Calculated properties

hcp Fe, Cu at a substitutional site (Cu$_{Fe}$), substituted fraction x = 1/36 by optB86b-vdW => N(E) within ~0.4 eV of E$_{F}$ 1.338 states/eV per atom, highest spin moment of any atom 0.269 μB